Simulation summary

UCu2P2O10 (space group C2/m) by DFT-HSE06 → computed band gap 3.77 eV
CoSb2MnO6 (space group C2/c) by PBE+U → E_f -1.62 eV per atom
BaPbTaNbO6 (space group F-43m) by LDA (VWN) → D(E) averaged from about 0.2 eV below to about 0.2 eV above EF 0.324 states/eV per atom
Pd2Al (space group Pnma) by SG4 → computed band gap 0.00 eV
InB4N5 (space group Imm2) by HSE06+BSE → lowest direct exciton binding energy 0.376 eV, lowest optically allowed excitonic transition energy 3.064 eV, reflectivity at 589 nm 15.77 %, 589 nm refractive index 2.317
In2Al2As3Sb (space group Fmm2) by r2SCAN+D3(BJ) (remark: doubtful: it includes the strain energy of another functional's geometry) → E_f -0.40 eV per atom
Y2HfTaZn12 (space group P-6m2) by DFT-r2SCAN → E_f -0.20 eV per atom
Ru2Ge (space group P63/mmc) by PET-OMat-S (machine-learned potential) → minimum optical phonon frequency ω_min at the Γ point (imaginary modes negative) -104.8 cm^-1
NiZrGeAs (space group P4/nmm) by PET-OMat-S (machine-learned potential) → polycrystalline shear modulus in the Voigt-Reuss-Hill approximation 80.52 GPa, Young's modulus (Voigt–Reuss–Hill average) 199.3 GPa, C11 230.3 GPa, C12 79.49 GPa, C13 79.08 GPa, C33 204.5 GPa
Mn2GeSe4 (space group I-42m) by DFT-r2SCAN (remark: doubtful: it relaxed to a cell whose proportions differ from the given one's by over 8%) → orientationally averaged effective hole mass (harmonic average) 1.892 m_0, polycrystalline shear modulus in the Voigt-Reuss-Hill approximation 13.40 GPa, Young's modulus (Voigt–Reuss–Hill average) 35.18 GPa, maximum local spin moment 4.350 μB, M_orb for the most magnetic atomic species 0.007 μB
Ta2AlSe2 (space group R-3m) by rev-vdW-DF2 → D(E) averaged from about 0.2 eV below to about 0.2 eV above EF 0.467 states/eV per atom
CdZr3C2 (space group P63/mmc) by DFT-r2SCAN → E_f -0.83 eV per atom
Y3NbO7 (space group Cmcm), (001) biaxial strain, ε∥ = +2.4%, ε⊥ = 0 by evGW0@r2SCAN → computed band gap 4.99 eV
Sr3CaNi4O8 (space group Pm) by DFT-PBEsol (remark: doubtful) → V/N 12.0 Å3/atom
Se (space group C2/c), ε_biax = +1% in the (001) plane by r2SCAN+rVV10 → computed band gap 1.11 eV [experiment: unstrained Se (grey (trigonal), P3121): band gap 1.8 eV]
C5H16N2O10P2 (space group P-1), at 1 GPa by DFT (LDA) (remark: doubtful) → orientationally averaged effective hole mass (harmonic average) 4.885 m_0
NiGe2 (space group I4/mmm) by r2SCAN-L (remark: doubtful: it includes the strain energy of another functional's geometry) → ΔE relative to C2/m 292.9 meV/atom
PtNi3Ge2 (space group P3m1) by DFT-PBEsol → E_f -0.32 eV per atom
Sr2Pt3AuGa4 (space group P-4m2), with the lattice vectors of Sr2Pt3AuSn4 by DFT-r2SCAN (remark: doubtful) → D(E) averaged from about 0.2 eV below to about 0.2 eV above EF 0.452 states/eV per atom
ZrWSe4 (space group P2/m) by rVV10 → minimum optical phonon frequency ω_min at the Γ point (imaginary modes negative) 63.67 cm^-1
Mn4Co3Fe (space group P4/mmm) by DFT (LDA) → E_f 0.12 eV per atom
Li2BaSiO4 (space group I-42m), with the lattice vectors of Li2BaGeO4 by MACE-MPA-0 (machine-learned potential) → B0 62 GPa
MoCoPt2 (space group Pmm2), spins up-down-up-down by HISS → D(E) averaged from about 0.4 eV below to about 0.4 eV above EF 0.369 states/eV per atom, maximum local spin moment 2.487 μB
WRhPd6 (space group P4/mmm) by DFT-PBEsol → D(E) averaged from about 0.4 eV below to about 0.4 eV above EF 1.113 states/eV per atom
Ba3SrFe2Se9 (space group P3m1), external pressure of 3 GPa by DFT-HSE06 (remark: not the ground state) → total magnetic moment per atom 0.01 μB/atom
CdI2-type HfSe2, applied [11-20]–[1-100] shear of +3.38% by rev-vdW-DF2 → strain energy 4.208 meV/atom, τ_shear 1.607 GPa
SrBr2 (space group P63/mmc) by SevenNet-l3i5 (machine-learned potential) → E_f -2.04 eV per atom [experiment: SrBr2 (P4/n): formation enthalpy -717.6 kJ/mol (298 K)]
Bi2Sb4SeTe8 (space group Cm) by HSE06+D3 → shortest Sb–neighbor distance in the first coordination shell 2.719 angstrom, longest Sb–X distance (X = first-shell neighbor) 3.208 angstrom
C3NH5I, two-dimensional (2D) nanosheet, with the lattice vectors of C3NH5Br by DFT-HSE06 (remark: without LO-TO splitting) → top zone-centre optical mode 3216 cm^-1
AcAgTeO6 (space group P312) by DFT-r2SCAN → ρ 6.857 g/cm^3, mean nearest-neighbour distance 2.022 angstrom, cell parameter a 5.435 angstrom, unit-cell parameter c 5.288 angstrom, average nearest-neighbor distance at the 6-coordinate Ag site 2.176 angstrom
NbAu6Ag (space group C2/m), -1.2% uniaxial strain parallel to [001] by WC → D(E) averaged from about 0.2 eV below to about 0.2 eV above EF 0.458 states/eV per atom
Hf3TiS2Se6 (space group C2/m) by BEEF-vdW (remark: doubtful: it includes the strain energy of another functional's geometry) → E_f -1.33 eV per atom